SiO₂(101) (α-cristobalite, 4.9 single silanols/nm²), band of the C-C stretch of CH3 bonded to C (mixed with the rock of CH3 bonded to C; the higher in wavenumber of 2 such; 2 modes per cell) at the reacting site after the step O-SiMe3* + [AlMe2(OiPr)]2 → O-Al2Me3(OiPr)2* + SiMe4 (earlier: SiMe3(NMe2) binds at O-H and loses NMe2 as HNMe2), cell area 1.6 nm²
functional: DFT (PBEsol)
remark: not checked against measurements; the product may have lower forms
infrared intensity (per cell, field normal to the surface): 8.1 km/mol